crystal; space group; case; functional; remark; result
wurtzite zinc oxide; P6_3mc; aluminum–sodium defect pair (Al_Zn–Na_Zn), charge 0, atom: Al with 4 O at 1.75 to 1.80 Å, part of the defect; HSE06 ΔSCF on r2SCAN geometries; such values missed their lab check, which had only other elements; Al 2p core-level shift with respect to Al_Zn in the +1 charge state -0.57 eV
pristine Cu(111); -; reaction MoO2Cl2 → MoO2Cl* + Cl*, lateral cell area: 0.88 nm²; r2SCAN+rVV10; -; "Bader charge of the reacting Mo atom at the transition state 2.00 e; Bader charge of the reacting Cl atom at the transition state -0.56 e"